Calculated properties

1. I4mm Pb2ZrTiO6(110) [perovskite (100)] on F-43m GaAs(100): r2SCAN+rVV10 with HSE06 band edges valence band offset ΔEv (positive if lower in GaAs) -1.86 eV
2. interface between NbRh and β-Ga2O3(100): r2SCAN with HSE06 band edges (remark: this method failed its lab check) barrier height ΦBn 0.41 eV, barrier height ΦBp 3.78 eV
3. F-43m GaSb(110) on Fd-3m ZnRh2O4(110): r2SCAN+rVV10 work of separation 2.13 J m-2, shortest nearest-neighbour distance across the interface 1.87 Å, interface dipole potential step ΔV -0.99 eV
4. rhombohedral LaAlO3(10-14) covered by SiGe(110): r2SCAN+rVV10 with HSE06 band edges valence band offset ΔEv (positive if lower in LaAlO3) 4.91 eV, conduction band offset ΔEc (positive if lower in LaAlO3) 0.67 eV